Computed values

compound, method, elastic constant C44 [GPa], Poisson's ratio (Hill average), longitudinal speed of sound in a polycrystal [km/s], transverse speed of sound in a polycrystal [km/s], elastic Debye temperature [K], experiment
wurtzite indium monoarsenide, r2SCAN meta-GGA, 23.00, 0.289, 4.145, 2.258, 245.5, "InAs (F-43m): Poisson's ratio 0.3, longitudinal speed of sound 4.28 km/s, transverse speed of sound 2.35 km/s; InAs (sphalerite, F-43m): Debye temperature 249 K (0 K)"